| Compound | Space group | System | Functional | Remark | Formation energy E<sub>f</sub> [eV] |
|---|---|---|---|---|---|
| ordered LaNi<sub>2</sub>Ge<sub>0.5</sub>Si<sub>1.5</sub> | P-4m2 | neutral silicon vacancy (V<sub>Si</sub>) (4-fold site), 30-atom supercell, referenced to the pure elements | PBEsol | - | 2.25 |
| Ca2Cu6P5 | I4/mmm | neutral P vacancy (site 1 of 3), 26-atom cell, from the pure elements | r²SCAN | - | 1.71 |
| LaYSc<sub>2</sub>O<sub>6</sub> | Pmn2<sub>1</sub> | neutral lanthanum vacancy (V<sub>La</sub>), 40-atom supercell, referenced to the pure elements | SevenNet-l3i5+D3(BJ) (machine-learned potential) | - | 12.32 |
| ScAl<sub>2</sub>N<sub>3</sub> | Cm | neutral fluorine interstitial (F<sub>i</sub>), 36-atom supercell, referenced to the pure elements | PBEsol | - | -0.65 |
| ordered In<sub>0.875</sub>Ga<sub>0.125</sub>Te<sub>0.25</sub>Se<sub>0.75</sub> | Pm | neutral selenium vacancy (V<sub>Se</sub>) (site 1 of 6), 32-atom supercell, referenced to the pure elements | rVV10 | - | 2.32 |
| MnPd<sub>5</sub> | Amm2 | neutral palladium vacancy (V<sub>Pd</sub>) (site 3 of 3), supercell of 36 atoms, under palladium-rich conditions | SCAN+rVV10 | doubtful: it includes the strain energy of another functional's geometry | 1.45 |
| Sc<sub>2</sub>ZrAl<sub>5</sub> | I4/mmm | neutral zirconium-on-scandium antisite defect (Zr<sub>Sc</sub>), 32-atom supercell, referenced to the pure elements | PBEsol | doubtful: it relaxed to a cell whose proportions differ from the given one's by over 8% | -0.06 |
| Cd<sub>5</sub>HgTe<sub>6</sub> | P1 | neutral tellurium vacancy (V<sub>Te</sub>) (site 2 of 6), 24-atom supercell, referenced to the pure elements | r²SCAN | - | 1.91 |
| In<sub>5</sub>GaAs<sub>4</sub>Sb<sub>2</sub> | Pmm2 | neutral indium vacancy (V<sub>In</sub>) (site 1 of 5), 24-atom supercell, referenced to the pure elements | optPBE-vdW | doubtful: it includes the strain energy of another functional's geometry | 2.82 |
| W3CrCN3 | P3m1 | neutral Cr-on-W antisite (site 2 of 3), 32-atom cell, from the pure elements | vdW-DF-cx | doubtful: it includes the strain energy of another functional's geometry | -0.28 |
| Sc3Cu4Sn2 | P31m | neutral Sn-on-Sc antisite, 27-atom cell, from the pure elements | r2SCAN+SOC | doubtful: it includes the strain energy of another functional's geometry | 2.28 |
| Ge<sub>11</sub>Si | C2 | neutral germanium vacancy (V<sub>Ge</sub>) (site 4 of 6), supercell of 48 atoms, under silicon-rich conditions | r²SCAN | doubtful | 2.80 |
| ordered SrTa<sub>0.5</sub>Nb<sub>0.5</sub>O<sub>3</sub> | P4/mmm | neutral interstitial tantalum (Ta<sub>i</sub>), 30-atom supercell, referenced to the pure elements | r²SCAN | - | 8.01 |
| PdCuZnAl | P4mm | neutral copper vacancy (V<sub>Cu</sub>), 32-atom supercell, referenced to the pure elements | PBEsol | - | 0.60 |
| Sc3In3Ga2N8 | Cm | neutral In vacancy (site 2 of 3), 48-atom cell, from the pure elements | r2SCAN+rVV10 | - | 5.06 |
| Mg<sub>2</sub>Au<sub>9</sub>Zn | P4/mmm | neutral boron interstitial (B<sub>i</sub>), 24-atom supercell, referenced to the pure elements | HSE06 | doubtful: it includes the strain energy of another functional's geometry | 2.10 |